## lanthanum copper sulfide (LaCu3S3) in P-31m, trigonal
DFT (r2SCAN) results
position of the strongest infrared absorption band: 207 1/cm
intensity of the strongest IR band: 665 km/mol
ΣI_IR: 1967 km/mol
max. polar LO freq.: 303 1/cm

## AgPS3 in C2/m, monoclinic
DFT (r2SCAN) results
position of the strongest infrared absorption band: 484 1/cm
intensity of the strongest IR band: 768 km/mol
ΣI_IR: 1724 km/mol
max. polar LO freq.: 636 1/cm